| compound | symmetry | functional | remark | electron effective mass m* [m0] |
|---|---|---|---|---|
| monoclinic Ag2Al2STe3 | C2, No. 5 | r²SCAN | - | 0.17 |
| In3GaTe4I4 | P1 | rVV10 | - | 0.23 |
| hexagonal PbZnSSe | P63mc, No. 186 | rVV10 | - | 0.29 |
| monoclinic sodium yttrium silver selenide NaY2AgSe4 | P2/m, No. 10 | TASK | doubtful | 0.60 |